Computed values

Calculations on reacted SiH2 (turned into CH5Si (with CH3 from the slab, on Si)) on α-cristobalite SiO2(101) with 2.4 OSiMe3 and 2.4 OH per nm² (coverage 0.61 per nm²) with r2SCAN on r2SCAN+rVV10 geometries (remark: one of several forms of this termination; other products may be lower) yield a vacuum-level shift upon adsorption (vs. the adsorbate-free surface) of 0.06 eV.